Simulation summary

## cubic Nb6RhAu (No. 200)
HSE06 results
D(E) averaged from about 0.4 eV below to about 0.4 eV above E_F: 0.719 states/eV per atom

## B2 PdCu (No. 221)
WC results
D(E) averaged from about 0.4 eV below to about 0.4 eV above E_F: 1.187 states/eV per atom

## cubic perovskite BaFeO3
r²SCAN+SOC results
D(E) averaged from about 0.4 eV below to about 0.4 eV above E_F: 0.181 states/eV per atom
maximum site-projected spin moment: 3.450 Bohr magnetons
largest orbital moment magnitude on any atom: 0.015 Bohr magnetons

## monoclinic Ta5Mo (No. 10)
LDA results
D(E) averaged from about 0.4 eV below to about 0.4 eV above E_F: 1.128 states/eV per atom

## tetragonal BaSr3Ni4Si4 (No. 107), +0.75% biaxial strain in the (100) plane
optPBE-vdW results
D(E) averaged from about 0.4 eV below to about 0.4 eV above E_F: 0.710 states/eV per atom
strain energy per atom: 0.462 meV atom⁻¹
avg. in-plane stress (+ = tension): 0.435 GPa

## Hf3STe3Se2 (P1)
LDA results
D(E) averaged from about 0.4 eV below to about 0.4 eV above E_F: 0.174 states/eV per atom

## tetragonal Ru2Rh4In5Ga (No. 107)
r²SCAN results
D(E) averaged from about 0.4 eV below to about 0.4 eV above E_F: 0.377 states/eV per atom
Γ-point frequency of the computational cell's topmost phonon branch: 232.6 1/cm
RuRh2Ga3–RuRh2In3 mixing energy (P4/mmm endmembers as reference): 22.36 meV atom⁻¹

## monoclinic Ta2V2AlSn (No. 12)
HSE06 results
D(E) averaged from about 0.4 eV below to about 0.4 eV above E_F: 0.505 states/eV per atom
Γ-point frequency of the computational cell's topmost phonon branch: 491.6 1/cm
TaVSn–TaVAl mixing energy (Imma endmembers as reference): -19.80 meV atom⁻¹